| Formula | Space group | Case | Theory | Average transverse strain [%] |
|---|---|---|---|---|
| TaNbCN | P3m1 | uniaxially strained by +0.5% along [1-100] | DFT-PBE | -0.110 |
| ScHf3Al12 | P4mm | uniaxially strained by -2% along [001] | DFT-PBE | 0.383 |
| Si3Ge2Sn | P3m1 | -0.5% uniaxial strain along [0001] | DFT-PBE | 0.095 |
| Ni2In-type MnNiGe | - | uniaxially strained by +3% along [1-100] | DFT-PBE | -0.864 |
| Fe4CoNi3 | I4/mmm | uniaxially strained by -1.5% along [001] | DFT-PBEsol | 0.715 |
| Li2HfMoO6 | R3 | uniaxially strained by -0.5% along [0001] | DFT-PBEsol | 0.152 |
| Sn4P3 | R-3m | -0.75% uniaxial strain along [11-20] | DFT-PBE | 0.226 |
| Y5Si3 | P63/mcm | uniaxially strained by -1% along [0001] | DFT (r2SCAN) | 0.155 |